Calculated properties

1. Ca$_3$Pt$_3$Cu (Cmcm, orthorhombic): DFT-r2SCAN permittivity at 633 nm (ε1) -2.1, permittivity at 633 nm (ε2) 13